* Hf3Zr3GaBi2 (P-62m), (10-10)-oriented surface, 13.2 Å thin film: r2SCAN meta-GGA density of states within about 0.2 eV of the Fermi level 0.909 states/eV per atom
* Ga3AlP2Sb2 (R3m), Cd_Ga (site 1 of 3), 1 out of 12: r2SCAN+SOC density of states within about 0.4 eV of the Fermi level 0.109 states/eV per atom
* ZrRuAl (Cmcm), (100)-oriented surface, 6.1 Å thin film: r2SCAN meta-GGA work function 4.14 eV
* HgZn4S3Se2 (Imm2), (100) surface, 7.9 Å film: MS0 (remark: doubtful: it includes the strain energy of another functional's geometry) surface energy 0.36 J/m2
* Fe4Al3Si (P4/mmm): PET-OMat-S (machine-learned potential) bulk modulus 179 GPa
* Ti2N2Se (C2/m): DFT (PBEsol) volume 12.6 Å³/atom
* Am2AsP (P4/mmm): PBEsol+SOC net magnetic moment 2.82 μB/atom
* NiAu5Cu6 (Cmmm), (010) surface, 11.7 Å film: DFT (PBEsol) (remark: doubtful) density of states within about 0.2 eV of the Fermi level 0.290 states/eV per atom
* rock-salt MgSe (Fm-3m), Ir_Mg, 1 out of 16: DFT (PBEsol) (remark: doubtful) substitution energy 4.20 eV
* ScNi8P2 (C2/m), (001) surface, 13.4 Å film: HSE06 hybrid DFT density of states within about 0.2 eV of the Fermi level 0.393 states/eV per atom
* CoSeBr (C2/m), two-dimensional (2D) nanosheet, layer count 2: r2SCAN+rVV10 ionization energy 5.77 eV
* MnCoPt2Ni2 (P2/m), (001)-oriented surface, 19.0 Å thin film: r2SCAN meta-GGA net magnetic moment 1.34 μB/atom
* CoCu (P4/nmm), (100)-oriented surface, 3.6 Å thin film: DFT (PBEsol) surface energy 2.24 J/m2
* Cd4ZnSe5 (R3m), (11-20) surface, 8.5 Å film: optPBE-vdW electron affinity 4.50 eV
* stannite Cu2ZnGeS4 (I-42m), Mo substituting for Cu, 1 in 10: r2SCAN meta-GGA lattice constant a 5.313 Å, lattice constant c 10.71 Å, mean distance from the doped site to its 4 nearest neighbours 2.299 Å, change in volume per atom 2.075 %
* YSI (Pmmn), sheet, 1 layer: r2SCAN+D3(BJ)-ATM+SOC ionization energy 6.80 eV